First-principles data

According to HSE06, YIn2AlN4 (space group P4/mmm) has a calculated smallest direct gap of 1.414 eV.